SiI2 transfer from adsorbed cyclo[C(CH2CH3)(SiI2)CHCHCHCH] to the Ru/Si-terminated (110) surface of CsCl-type RuSi to leave adsorbed EtCp
functional: harmonic transition-state theory on RPBE//rev-vdW-DF2
log10 k_fwd (s⁻¹) at 200 °C: -0.1
log10 k_fwd (s⁻¹) at 300 °C: 2.1
log10 k_fwd (s⁻¹) at 400 °C: 3.7
log10(k_rev/s⁻¹) at 300 °C, per site at unit coverages: 9.2

the reaction SiCl2N(CH3)2* → SiClN(CH3)2* + Cl* on Si-terminated tetragonal WSi2(112)
functional: harmonic transition-state theory on optB88-vdW//rev-vdW-DF2
remark: the same calculation in rev-vdW-DF2 missed its lab check on barriers
log10 k_fwd (s⁻¹) at 200 °C: 10.2
log10 k_fwd (s⁻¹) at 300 °C: 10.7
log10 k_fwd (s⁻¹) at 400 °C: 11.0
log10(k_rev/s⁻¹) at 300 °C, per site at unit coverages: 9.4

reaction Zr(N(CH3)2)2(Cp)* → Zr(N(CH3)2)(Cp)* + N(CH3)2* on Si-terminated ZrSi2(021) (axes c < a < b)
functional: harmonic transition-state theory on r2SCAN+rVV10//rev-vdW-DF2
remark: the same calculation in rev-vdW-DF2 missed its lab check on barriers; the barrier may be far too high, as the path may not begin at the reactant's lowest pose
log10 k_fwd (s⁻¹) at 200 °C: 10.7
log10 k_fwd (s⁻¹) at 300 °C: 11.2
log10 k_fwd (s⁻¹) at 400 °C: 11.5
log10(k_rev/s⁻¹) at 300 °C, per site at unit coverages: 2.6

the reaction MoCl* → Mo* + Cl* on Mo/Si-terminated tetragonal MoSi2(110)
functional: harmonic transition-state theory on r2SCAN+rVV10//rev-vdW-DF2
remark: the same calculation in rev-vdW-DF2 missed its lab check on barriers
log10 k_fwd (s⁻¹) at 200 °C: 2.2
log10 k_fwd (s⁻¹) at 300 °C: 4.0
log10 k_fwd (s⁻¹) at 400 °C: 5.2
log10(k_rev/s⁻¹) at 300 °C, per site at unit coverages: 11.2

loss of a C atom from CCCCC* to the Al-terminated RuAl(100) surface, leaving CCCC* + C*
functional: harmonic transition-state theory on r2SCAN+rVV10//rev-vdW-DF2
remark: the same calculation in rev-vdW-DF2 missed its lab check on barriers; a much lower path may exist
log10 k_fwd (s⁻¹) at 200 °C: -7.8
log10 k_fwd (s⁻¹) at 300 °C: -4.0
log10 k_fwd (s⁻¹) at 400 °C: -1.4
log10(k_rev/s⁻¹) at 300 °C, per site at unit coverages: 4.6

reaction CH3OH* + O* → CH3O* + OH* on the Mo(321) surface
functional: harmonic transition-state theory on RPBE//rev-vdW-DF2
remark: a lower minimum lies just before the saddle; no saddle was found on the path
lg(k_f/s⁻¹) at 200 °C, site-normalised, unit coverages: 11.7
lg(k_f/s⁻¹) at 300 °C, site-normalised, unit coverages: 11.9
lg(k_f/s⁻¹) at 400 °C, site-normalised, unit coverages: 12.0

reaction CH3N(CH3)CHCN(CH3)CH3* + O* → CH3N(CH2)CHCN(CH3)CH3* + OH* on the Co(0001) surface
functional: harmonic transition-state theory on optB88-vdW//rev-vdW-DF2
remark: the same calculation in rev-vdW-DF2 missed its lab check on barriers
lg(k_f/s⁻¹) at 200 °C, site-normalised, unit coverages: -0.4
lg(k_f/s⁻¹) at 300 °C, site-normalised, unit coverages: 1.9
lg(k_f/s⁻¹) at 400 °C, site-normalised, unit coverages: 3.5
log10(k_rev/s⁻¹) at 300 °C, per site at unit coverages: 3.3

reaction Ir(EtCp)(cod)* → Ir(cod)* + (EtCp)* on Ir(211), cod: 1,5-cyclooctadiene
functional: harmonic transition-state theory on optB88-vdW//rev-vdW-DF2
remark: the same calculation in rev-vdW-DF2 missed its lab check on barriers
log10 k_fwd (s⁻¹) at 200 °C: 8.2
log10 k_fwd (s⁻¹) at 300 °C: 9.2
log10 k_fwd (s⁻¹) at 400 °C: 9.9
log10(k_rev/s⁻¹) at 300 °C, per site at unit coverages: -7.6
log10 of the reaction probability per incident gas molecule at 300 °C: 0.0